Simulation summary

With rev-vdW-DF2, we obtain for the C(CO)CHCHCHCH ring adsorbed on Pt(111) a nearest-neighbour C_ads–Pt_surf distance of 2.00 Å, an oxygen–carbon bond length in the adsorbate of 1.20 Å and a longest carbon-carbon bond length in the adsorbate of 1.51 Å.